{"compound": "Al3O3(PO4)", "space_group": "R3m", "method": "r2SCAN", "bulk over shear modulus": 1.96, "longitudinal sound speed [km/s]": 9.73, "transverse sound speed [km/s]": 5.36, "mean sound speed [km/s]": 5.97, "Debye temperature [K]": 822, "minimum lattice thermal conductivity [W/(m K)]": 2.4}
{"compound": "BaAsSe2F", "space_group": "P-1", "method": "r2SCAN+rVV10", "elastic constant (C45) [GPa]": -1.9, "elastic constant (C46) [GPa]": 2.0, "elastic constant (C56) [GPa]": -0.9}
{"compound": "Ca3SnBr8", "space_group": "R-3m", "method": "r2SCAN+rVV10", "mean Bader charge (Ca) [e]": 1.56, "mean Bader charge (Sn) [e]": 1.19, "mean Bader charge (Br) [e]": -0.73}
{"compound": "YAgAl3", "space_group": "I4mm", "method": "r2SCAN", "mean Bader charge (Y) [e]": 1.63, "mean Bader charge (Ag) [e]": -2.43, "mean Bader charge (Al) [e]": 0.27}
{"compound": "Y2Pt9Sn", "space_group": "P4/mmm", "method": "r2SCAN", "permittivity at 633 nm (ε1)": 9.3, "permittivity at 633 nm (ε2)": 31}
{"compound": "MgSi2B12", "space_group": "Pnma", "method": "r2SCAN", "bulk over shear modulus": 1.15, "longitudinal sound speed [km/s]": 12.3, "transverse sound speed [km/s]": 7.77, "mean sound speed [km/s]": 8.55, "Debye temperature [K]": 1206, "minimum lattice thermal conductivity [W/(m K)]": 3.5}
{"compound": "CsTl2PuCl6", "space_group": "P2_1/c", "method": "r2SCAN+U", "volume [Å³ per atom]": 35.6}
{"compound": "Bi10O12(SeO4)3", "space_group": "C2", "method": "r2SCAN", "mean Bader charge (Bi) [e]": 1.99, "mean Bader charge (Se) [e]": 2.95, "mean Bader charge (O) [e]": -1.20}
{"compound": "Cs2VAs2", "space_group": "Ibam", "method": "r2SCAN+rVV10", "energy above hull [meV/atom]": 0.0, "cohesive energy [eV/atom]": 3.20, "density [g/cm³]": 4.40}
{"compound": "Rh4IrAl5", "space_group": "P4/mmm", "method": "r2SCAN", "plasma frequency [eV]": 4.34, "rms Fermi velocity [×10⁵ m/s]": 6.45, "resistivity times mean free path [×10⁻¹⁶ Ω m²]": 20.3, "lowest plasma frequency [eV]": 4.19, "highest plasma frequency [eV]": 4.41, "resistivity times mean free path along best axis [×10⁻¹⁶ Ω m²]": 19.0}
{"compound": "TmPdZn", "space_group": "Pnma", "method": "r2SCAN", "mean Bader basin volume (Tm) [Å³]": 15.6, "mean Bader basin volume (Pd) [Å³]": 23.8, "mean Bader basin volume (Zn) [Å³]": 16.4}
{"compound": "AuIr(SO4)2", "space_group": "C2/m", "method": "r2SCAN", "nearest neighbours (S–O) [Å]": 1.46, "nearest neighbours (Ir–O) [Å]": 2.04, "nearest neighbours (Au–O) [Å]": 2.05}
{"compound": "Co6NiPt", "space_group": "C2/m", "method": "r2SCAN", "remark": "metallic, and in good metals electrons carry most of the heat", "bulk over shear modulus": 2.37, "longitudinal sound speed [km/s]": 5.49, "transverse sound speed [km/s]": 2.85, "mean sound speed [km/s]": 3.19, "Debye temperature [K]": 422, "minimum lattice thermal conductivity [W/(m K)]": 1.2}
{"compound": "C11H14O5", "space_group": "P2_1", "method": "r2SCAN+rVV10", "mean electron mass [electron masses]": 2.10}
{"compound": "Np2N3", "space_group": "Ia-3", "method": "r2SCAN", "density [g/cm³]": 11.2}
{"compound": "RbK2GdNb2O8", "space_group": "P-3m1", "method": "r2SCAN", "energy of formation [eV per atom]": -2.82}
{"compound": "CuAlI2Cl2", "space_group": "C2", "method": "r2SCAN+rVV10 shifted to the HSE06 gap", "onset of direct absorption at 1 per μm [eV]": 4.42, "computed onset above band gap [eV]": 0.28, "onset of direct absorption at 10 per μm [eV]": 5.02, "direct absorption at 589 nm [per μm]": 0.00, "efficiency of an ideal solar cell 0.5 μm thick by direct absorption [%]": 0.0}
{"compound": "CaVSiO5", "space_group": "C2/c", "method": "r2SCAN+U", "electrons per atom (filled shells, V 3d)": 2.9, "band centre from the valence band top (filled shells, V 3d) [eV]": -3.59, "electrons per atom (filled shells, Si 3p)": 0.9, "band centre from the valence band top (filled shells, Si 3p) [eV]": -5.21, "electrons per atom (filled shells, O 2p)": 5.1, "band centre from the valence band top (filled shells, O 2p) [eV]": -3.66}
{"compound": "Ca2CoPdO5", "space_group": "Cmc2_1", "method": "r2SCAN+U", "shear modulus [GPa]": 49.8, "Young's modulus [GPa]": 131, "Poisson ratio": 0.32, "density [g/cm³]": 5.18, "hydrostatic bulk modulus [GPa]": 108, "universal anisotropy index": 2.5}
{"compound": "FeAsS", "space_group": "Pmn2_1", "method": "r2SCAN", "net moment [μB per atom]": 0.00}
{"compound": "ZrRhPd2", "space_group": "P4/mmm", "method": "r2SCAN", "states at the Fermi level [per eV per atom]": 0.71}
{"compound": "Cu4Ag3", "space_group": "I4/mmm", "method": "r2SCAN", "plasma frequency [eV]": 8.44, "rms Fermi velocity [×10⁵ m/s]": 11.7, "resistivity times mean free path [×10⁻¹⁶ Ω m²]": 8.27, "lowest plasma frequency [eV]": 8.16, "highest plasma frequency [eV]": 8.57, "resistivity times mean free path along best axis [×10⁻¹⁶ Ω m²]": 7.75}
{"compound": "Ni2Pt3Ga3", "space_group": "P6_3/mcm", "method": "r2SCAN", "electrons per atom (filled shells, Ga 4p)": 2.3, "band centre from the Fermi level (filled shells, Ga 4p) [eV]": -4.65}
{"compound": "Sr3TeO6", "space_group": "R-3", "method": "r2SCAN", "elastic constant (C11) [GPa]": 188, "elastic constant (C12) [GPa]": 81.7, "elastic constant (C13) [GPa]": 61.7, "elastic constant (C33) [GPa]": 171, "elastic constant (C44) [GPa]": 36.7, "elastic constant (C14) [GPa]": -21.9}
{"compound": "SiH2S", "space_group": "Pmmn", "method": "r2SCAN+rVV10", "electron mass (along c) [m_e]": 0.36, "electron mass (along a) [m_e]": 0.83, "electron mass (along b) [m_e]": 1.7}
{"compound": "BaIr4Ge6", "space_group": "Fmm2", "method": "r2SCAN", "field gradient Vzz (Ba) [×10²¹ V/m²]": 14.7, "field gradient's asymmetry (Ba)": 0.04, "quadrupole coupling size (Ba) [MHz]": 84.0, "highest NQR line (Ba) [MHz]": 42.0}
{"compound": "YBiTe", "space_group": "I4/mmm", "method": "r2SCAN+rVV10", "field gradient Vzz (Te) [×10²¹ V/m²]": -6.79, "field gradient's asymmetry (Te)": 0.00}
{"compound": "La5CO4", "space_group": "I4/m", "method": "r2SCAN", "reflectance (450 nm) [%]": 14, "reflectance (550 nm) [%]": 30, "reflectance (633 nm) [%]": 37, "reflectance (650 nm) [%]": 41}
{"compound": "ScZrNiZn", "space_group": "F-43m", "method": "r2SCAN", "remark": "metallic, and in good metals electrons carry most of the heat", "bulk over shear modulus": 2.73, "longitudinal sound speed [km/s]": 5.15, "transverse sound speed [km/s]": 2.55, "mean sound speed [km/s]": 2.87, "Debye temperature [K]": 331, "minimum lattice thermal conductivity [W/(m K)]": 0.86}
{"compound": "Fe14CoGe", "space_group": "Cmmm", "method": "r2SCAN", "elastic constant (C44) [GPa]": 45.6, "elastic constant (C55) [GPa]": 112, "elastic constant (C66) [GPa]": 111}
{"compound": "NaAgTcF6", "space_group": "P-31c", "method": "r2SCAN", "net moment [μB per atom]": 0.00}
{"compound": "Fr2AgAlF6", "space_group": "Fm-3m", "method": "r2SCAN + spin-orbit coupling", "valence spin splitting [meV]": 0.00, "valence spin splitting coefficient α [eV Å]": 0.00, "conduction spin splitting [meV]": 0.00, "conduction spin splitting coefficient α [eV Å]": 0.00}